Computed values

## tetragonal TaSF2 in P4/mmm, No. 123
PET-MAD-S 1.6 (machine-learned potential) results
ΔE_f: -2.2 eV atom⁻¹

## Ba3SrBi2 in Immm
optB88-vdW results
density of states within about 0.4 eV of the Fermi energy: 0.431 states/eV per atom

## tetragonal WGeSi in I4mm, No. 107
PBEsol results
density of states within about 0.4 eV of the Fermi energy: 0.196 states/eV per atom

## VSSe, 2D sheet, parallel-stacked bilayer, Se on top of S
LDA (VWN) results
density of states within about 0.2 eV of the Fermi energy: 0.845 states/eV per atom
largest on-site spin moment: 0.000 μ_B

## tetragonal ordered BaTe0.5Se0.5 in P4/nmm, No. 129, 4:4 superlattice
CHGNet 0.3.0 (machine-learned potential) results
atomic volume: 41 Å3/atom

## PtRuNi2Si4 in Pm
PET-OMat-S (machine-learned potential) results
atomic volume: 13 Å3/atom

## trigonal Hf2ZrCN2 in P3m1, No. 156
PBEsol results
ΔE_f: -1.7 eV atom⁻¹

## orthorhombic NbMoNi6 in Pmm2, No. 25, 1:1 superlattice
PW91 results
density of states within about 0.4 eV of the Fermi energy: 0.772 states/eV per atom

## tin(IV) sulfide, 2D sheet, bilayer, 180° twist, S above subsurface S
optB88-vdW results
electron affinity: 5.6 eV

## ordered In0.5Ga0.5S0.5Te0.5, 2D sheet, two monolayers stacked with a 180° twist, sulfur above gallium
PBE+D3(BJ) results
calculated electronic band gap: 1.0 eV

## SnSiCS, sheet, two layers, parallel, Sn over Sn
PBE+D3(BJ) results
remark: doubtful: the gap is so narrow that the bands may be crossed or inverted
calculated electronic band gap: 0.1 eV

## monoclinic ZrWSn2Se4S4 in C2/m, No. 12, 1:1 superlattice
PET-OMat-S (machine-learned potential) results
ΔE_f: -0.6 eV atom⁻¹

## monoclinic ordered Sn0.5Ge0.5Se0.5S0.5 in Cm, No. 8, 2:2 superlattice
PET-OMAD-S (machine-learned potential) results
highest Gamma-point phonon wavenumber of the calculated cell: 229.9 cm⁻¹

## ordered GaTe0.5Se0.5, 2D sheet, two monolayers stacked with a 180° twist, selenium above gallium
PBE+D3(BJ) results
a-axis length: 3.933 Å
average distance from each atom to its closest neighbor: 2.518 Å
vertical distance between the top and bottom atoms: 13.08 Å
distance between the centres of the two layers: 8.160 Å

## tungsten(IV) selenide, 2D sheet, parallel-stacked bilayer, Se on top of W
PET-MAD-S 1.6+D3(BJ) (machine-learned potential) results
adhesion energy between the two layers: 0.442 J/m^2

## gallium monosulfide, 2D sheet
PBE+D3(BJ) results
electron affinity: 3.8 eV

## W2ReMoSe8 in P-6m2, 2 + 2 superlattice
PBE+D3(BJ) results
ΔE_f: -0.5 eV atom⁻¹

## LiBiTi2O6 in R3
LDA results
calculated electronic band gap: 2.7 eV

## CsSnCl2Br perovskite in P4/mmm, No. 123
MS2 results
reciprocal of the direction-averaged inverse hole effective mass: 0.073 m_e

## VCo2Sn in Fm-3m
PET-OMat-S (machine-learned potential) results
ΔE_f: -0.1 eV atom⁻¹

## ScTaO4 in Cmmm
PBE results
ΔE_f: -3.2 eV atom⁻¹

## trigonal silver gallate in P3m1, No. 156
PBE results
remark: doubtful: it includes the strain energy of another functional's geometry
ΔE_f: -0.9 eV atom⁻¹

## tetragonal ThGeTe in I4/mmm, No. 139
PBEsol results
bulk modulus B: 85 GPa

## IrPt in P-3m1, 4 + 4 superlattice
PBEsol results
ρ_calc: 22.03 g/cm3
average distance from each atom to its closest neighbor: 2.703 Å
a-axis length: 2.727 Å
c-axis length: 18.13 Å
average distance between Ir and its 12 nearest neighbours: 2.717 Å
average distance between Pt and its 12 nearest neighbours: 2.770 Å

## hexagonal ordered W0.5Mo0.5SeS in P-6m2, No. 187, 2:2 superlattice
PBE+D3(BJ) results
remark: doubtful
static relative permittivity: 13

## BiSbS3, sheet, two layers, turned 180°, S over S
PBE+D3(BJ) results
adhesion energy between the two layers: 0.198 J/m^2

## PdNiGeSi in Pmm2
SevenNet-0 (machine-learned potential) results
Debye temperature Θ_D from the average sound velocity: 242.9 K

## tetragonal Ba2TiSnO6 in P4/mmm, No. 123
LDA results
remark: doubtful
electron effective mass: 0.63 m_e

## B2 rubidium bromide
r²SCAN results
remark: doubtful
reciprocal of the direction-averaged inverse hole effective mass: 1.225 m_e

## aluminium arsenide
PBE results
electron effective mass: 0.32 m_e
observed: electron mass = 0.71 m_e (zinc blende, density-of-states)

## monoclinic ordered Sn0.5Ge0.5Se0.25S0.25Te0.5 in Pm, No. 6, 2:2 superlattice
rev-vdW-DF2 results
calculated electronic band gap: 0.4 eV

## rhombohedral ordered Cd0.5Zn0.5Te0.25Se0.5S0.25 in R3m, No. 160, 2:2 superlattice
PBEsol results
atomic volume: 26 Å3/atom